First-principles data

When Co3Mo2Al (P4/mmm) (on the lattice of Ti3Mo2Al) is calculated with MGGAC, the density of states within about 0.2 eV of the Fermi level is 0.574 states/eV per atom, the spin polarisation near the Fermi level is 31.42 % and the largest spin moment on one atom is 1.966 μB.
When a sheet of SnS2 (+1.2% biaxial strain in its plane) is calculated with GLLB-SC, the mean electron effective mass is 0.41 m_e.
When trigonal Lu3PBi2 (P-3m1, no. 164) (in the unit cell of Y3PBi2) is calculated with r2SCAN meta-GGA, the mean distance to the nearest neighbour is 3.010 Å and the mean distance from the Lu site to its 6 nearest neighbours is 3.054 Å.
When Cu2Se3 (Cmcm) (+2.4% biaxial strain in the (010) plane) is calculated with r²SCAN+rVV10, the calculated band gap is 0.0 eV.
We ran GFN1-xTB (tight binding) on orthorhombic ordered In0.4Ga0.6P (Imm2, no. 44) and found that its volume is 24 Å³/atom.
When Mg6Ni8ZnCd (Cmmm) is calculated with MACE-MPA-0 (machine-learned potential) (remark: doubtful: it relaxed to a cell whose proportions differ from the given one's by over 8%), the lowest optical phonon at the zone centre (negative if imaginary) is 58.34 cm⁻¹.
When trigonal HfSnPtS6 (P-31m, no. 162) is calculated with r²SCAN+rVV10 (remark: doubtful), the mean electron effective mass is 0.90 m_e.
When LuCuO2 (P63/mmc) is calculated with r2SCAN meta-GGA (remark: doubtful), the hole mass (harmonic mean over directions) is 4.769 m_e.
We ran r²SCAN+SOC on tetragonal Cu9Hg2Ge (P4/mmm, no. 123) and found that its volume is 13 Å³/atom.
We ran MGGAC on monoclinic LaYAg3Zn (Cm, no. 8) (ε_biax = +2% in the (100) plane) and found that its density of states within about 0.2 eV of the Fermi level is 0.757 states/eV per atom.
When orthorhombic Al4NP2Sb (Amm2, no. 38) (Pm ordering, 62% unlike pairs) is calculated with AM05 (remark: doubtful: it includes the strain energy of another functional's geometry), the energy relative to the Pm order with 46% unlike pairs is 28.22 meV/atom.
We ran SevenNet-l3i5+D3(BJ) (machine-learned potential) on triclinic C10H8N2O2Se (P-1, no. 2) and found that its volume is 10 Å³/atom.
When cubic Fe13Ge3 (Pm-3m, no. 221) (uniaxial strain ε = -1.5% along [111]) is calculated with r2SCAN meta-GGA, the density of states within about 0.4 eV of the Fermi level is 0.665 states/eV per atom, the spin polarisation near the Fermi level is -41.40 % and the largest spin moment on one atom is 2.746 μB.
We ran r2SCAN meta-GGA on rhombohedral Co3Ni (R-3m, no. 166) (ε_biax = +3% in the (0001) plane) and found that its net magnetic moment is 1.6 μB/atom.
We ran DFT (PBEsol) on tetragonal Sr2ScO3F (P4/nmm, no. 129) and found that its elastic constant C33 is 174.0 GPa, its elastic constant C44 is 38.34 GPa, its Poisson's ratio (Hill average) is 0.301, its longitudinal speed of sound in a polycrystal is 6.039 km/s, its transverse speed of sound in a polycrystal is 3.224 km/s and its elastic Debye temperature is 435.9 K.
We ran DFT-LDA on FeW3 (Fm-3m) and found that its volume is 14 Å³/atom.